Calculated properties

Formula  System  Theory  Remark  O K-edge absorption cross section at the 1st of 4 peaks [Mb]  O K-edge absorption cross section at the 2nd of 4 peaks [Mb]  Maximum cross-section of the 3rd of 4 peaks in the O K-edge absorption spectrum [Mb]  O K-edge XAS peak cross-section (peak 4 of 4) [Mb]
low-density a-InGaZnO4 (ρ = 4.75 g/cm³)  O atom (neighbours Ga at 1.77 Å (which has 4 O), Ga at 1.79 Å (4 O); 2.46 Å from the defect) at an O vacancy (charge 0; the missing O was bonded to 1 In, 2 Ga and 1 Zn; nearest metals Ga at 1.6 Å, In at 2.1 Å, Ga at 2.2 Å, Zn at 2.5 Å and Ga at 2.9 Å), 1 eV smearing, energy calibration from the experimental ZnO peak position  LAK with a full core hole on r2SCAN geometries  not checked against measurements; a learned potential made the glass  0.89  0.76  0.42  0.38